Relaxed structures from a DFT study of these cases:
- a (001) superlattice of perovskite SrZrO3 and BaZrO3; 1 and 1 cation planes in turn, stress-free
- perovskite BaZrO3; stress-free

They can include metastable forms, forms that only their symmetry keeps from distorting, and reference structures, such as a clean host or a free molecule. Many lattices were held, and may come from another functional. Learned potentials proposed many of the starting structures, and made any amorphous part.

A crystal, started in the perovskite structure (BaSrZr2O6), loosely relaxed in PBEsol with the lattice free:
{"group": "Cmmm", "cell": {"a": 8.229, "b": 8.365, "c": 8.22}, "sites": [["Ba", "4j", 0, 0.2475, 0.5], ["O", "4g", 0.1935, 0, 0], ["O", "4h", 0.213, 0.5, 0.5], ["O", "4k", 0, 0, 0.2901], ["O", "4l", 0, 0.5, 0.1972], ["O", "8m", 0.25, 0.25, 0.2401], ["Sr", "4i", 0, 0.2458, 0], ["Zr", "8o", 0.25, 0.5, 0.2452]]}

A crystal, started in the perovskite structure (BaSrZr2O6), loosely relaxed in PBEsol with the lattice free:
{"group": "Pmc2_1", "cell": {"a": 8.252, "b": 5.858, "c": 5.857}, "sites": [["Ba", "2a", 0, 0.2555, 0.5082], ["O", "2a", 0, 0.2009, 0.9973], ["O", "2b", 0.5, 0.3219, 0.0156], ["O", "4c", 0.2259, 0.48, 0.2698], ["O", "4c", 0.2901, 0.02, 0.7291], ["Sr", "2b", 0.5, 0.2474, 0.4758], ["Zr", "4c", 0.2546, 0.2506, 0.9971]]}

A crystal, started in the perovskite structure (BaSrZr2O6), relaxed in PBEsol with the lattice free:
{"group": "P2_1/m", "cell": {"a": 8.278, "b": 8.244, "c": 8.297, "beta": 90.14}, "sites": [["Ba", "2e", 0.0019, 0.75, 0.5006], ["Ba", "2e", 0.0062, 0.75, 0.0044], ["O", "2e", 0.2215, 0.75, 0.2721], ["O", "2e", 0.2259, 0.25, 0.7806], ["O", "2e", 0.2858, 0.75, 0.7129], ["O", "2e", 0.293, 0.25, 0.2174], ["O", "4f", 0, 0.5267, 0.7597], ["O", "4f", 0.2463, 0.0337, 0.4979], ["O", "4f", 0.2719, 0.5314, 0.9981], ["O", "4f", 0.4998, 0.0439, 0.7347], ["Sr", "2e", 0.4911, 0.25, 0.5013], ["Sr", "2e", 0.4962, 0.25, 0.9831], ["Zr", "4f", 0.2542, 0.5008, 0.7486], ["Zr", "4f", 0.2547, 0.0007, 0.249]]}

A crystal, started in the perovskite structure (BaSrZr2O6), relaxed in r2SCAN+rVV10 with the lattice free:
{"group": "P2_1/m", "cell": {"a": 8.292, "b": 8.266, "c": 8.341, "beta": 90.23}, "sites": [["Ba", "2e", 0.0015, 0.25, 0.5016], ["Ba", "2e", 0.0025, 0.75, 0.0023], ["O", "2e", 0.2218, 0.75, 0.2719], ["O", "2e", 0.2224, 0.25, 0.7731], ["O", "2e", 0.2914, 0.75, 0.7218], ["O", "2e", 0.2923, 0.25, 0.2224], ["O", "4f", 0, 0.5277, 0.7514], ["O", "4f", 0.2577, 0.0272, 0.4986], ["O", "4f", 0.2616, 0.5269, 0.9986], ["O", "4f", 0.5, 0.0458, 0.7477], ["Sr", "2e", 0.4969, 0.25, 0.5065], ["Sr", "2e", 0.4986, 0.75, 0.0087], ["Zr", "4f", 0.2547, 0.5005, 0.7493], ["Zr", "4f", 0.2547, 0.0005, 0.2493]]}

A crystal, started in the perovskite structure (BaSrZr2O6), relaxed in LDA with the lattice free:
{"group": "P2_1/m", "cell": {"a": 8.211, "b": 8.177, "c": 8.231, "beta": 90.16}, "sites": [["Ba", "2e", 0.0031, 0.75, 0.501], ["Ba", "2e", 0.0075, 0.75, 0.005], ["O", "2e", 0.2203, 0.75, 0.2715], ["O", "2e", 0.2256, 0.25, 0.7827], ["O", "2e", 0.286, 0.75, 0.7104], ["O", "2e", 0.2958, 0.25, 0.2162], ["O", "4f", 0, 0.0272, 0.2382], ["O", "4f", 0.2439, 0.0357, 0.4976], ["O", "4f", 0.2757, 0.5325, 0.9979], ["O", "4f", 0.4997, 0.0459, 0.7308], ["Sr", "2e", 0.489, 0.25, 0.4992], ["Sr", "2e", 0.4947, 0.25, 0.9805], ["Zr", "4f", 0.2543, 0.5009, 0.7483], ["Zr", "4f", 0.2551, 0.0008, 0.2488]]}
